First-principles data

polar Pca2₁ phase of Hf<sub>0.5</sub>Zr<sub>0.5</sub>O<sub>2</sub> with 6.25 cat.% Ti, (111) film, ε<sub>xx</sub> = ε<sub>yy</sub> = -1%, single SQS cell (Hf<sub>15</sub>Zr<sub>15</sub>Ti<sub>2</sub>O<sub>64</sub>) by r²SCAN+rVV10 -> average effective coordination number of Ti 6.1, average bond distance of Ti to its bonded neighbors 2.021 Å, average effective coordination number of Hf 6.8, average bond distance of Hf to its bonded neighbors 2.124 Å, average effective coordination number of Zr 6.8, average bond distance of Zr to its bonded neighbors 2.136 Å
rutile-type TiO<sub>2</sub> with 2 substitutional Ga on the Ti sublattice and 1 vacancy on the O sublattice per 8-formula-unit cell, relaxed to zero stress, lowest-energy configuration sampled, SG P1 by r²SCAN+rVV10 (remark: not checked against measurements) -> effective CN of Ti atoms 5.6, maximum Ti displacement from the ideal position 0.30 Å, maximum O displacement from the ideal position 0.24 Å
Al-substituted rutile TiO<sub>2</sub> with interstitial hydrogen (8-f.u. supercell, 1 Al_Ti, 1 H_i), lowest-energy config. found, fully strained (101) epi film on RuO<sub>2</sub>, SG P1 by r²SCAN+rVV10 (remark: not checked against measurements; for one orientation of the dopants) -> effective CN of Ti atoms 5.8, maximum Ti displacement from the ideal position 0.21 Å, maximum O displacement from the ideal position 0.25 Å, average length of the bonds to hydrogen 0.985 Å, shortest H bond length 0.985 Å, effective CN of H atoms 1
perovskite SrTiO<sub>3</sub> with 5 Ti replaced by Sn in a supercell of 8 formula units, single SQS, zero stress, space group P1 by r²SCAN+rVV10 (remark: not checked against measurements; its symmetry isn't settled) -> effective CN of Ti atoms 5.7, maximum Ti displacement from the ideal position 0.11 Å, average length of the bonds to tin 2.045 Å, shortest Sn bond length 2.021 Å, effective CN of Sn atoms 6, maximum Sn displacement from the ideal position 0.02 Å
Al-substituted rutile TiO<sub>2</sub> with interstitial hydrogen (8-f.u. supercell, 1 Al_Ti, 1 H_i), lowest-energy config. found, fully strained (101) epi film on MoO<sub>2</sub>, SG P1 by r²SCAN+rVV10 (remark: not checked against measurements; for one orientation of the dopants) -> effective CN of Ti atoms 5.2, maximum Ti displacement from the ideal position 0.30 Å, maximum O displacement from the ideal position 0.14 Å, average length of the bonds to hydrogen 0.974 Å, shortest H bond length 0.974 Å, effective CN of H atoms 1
perovskite CaTiO<sub>3</sub> with 1 Al_Ti and 1 Ta_Ti substitutions in 8 formula units, lowest in energy of the arrangements tried, relaxed to σ<sub>ij</sub> = 0, P-1 space group by r²SCAN+rVV10 (remark: not checked against measurements) -> effective CN of Ti atoms 6, maximum Ti displacement from the ideal position 0.00 Å, average length of the bonds to aluminum 1.915 Å, shortest Al bond length 1.908 Å, effective CN of Al atoms 6, maximum Al displacement from the ideal position 0.00 Å